α-cristobalite SiO2(101) with 2.4 OSiMe3 and 2.4 OH per nm², loss peak (mostly the O-H stretch of OH bonded to Si) in the infrared difference spectrum (after less before, reacting groups only, field normal to the surface, 20 cm-1 line width) of the step O-H* + SiMe3(NMe2) → O-SiMe3* + HNMe2, 1.6 nm² cell by r2SCAN+rVV10 (remark: such values missed their lab check in r2SCAN+rVV10; one of several forms of this termination; the product may have lower forms) → harmonic frequency 3801 cm⁻¹